First-principles data

Calculations on CdHg₁₁S₁₂ (cadmium mercury sulfide) (Pm, #6) with MS0 (remark: doubtful: it includes the strain energy of another functional's geometry) yield an energy of mixing from CdS and HgS in the R3m structure of 0.855 meV/atom.